Computed values

Compound; Space group; Theory; Remark; Result
Σ9 (111)/(-1-15)[1-10] asymmetric tilt grain boundary in rock-salt TiN; -; DFT-r2SCAN; a lower structure may exist; "shortest N-N distance 2.45 Å; shortest N-Ti distance 1.90 Å; shortest Ti-Ti distance 2.73 Å"
W2N; R-3m; rev-vdW-DF2; -; "shortest N-N distance 2.868 Å; shortest N-W distance 2.165 Å; shortest W-W distance 2.818 Å"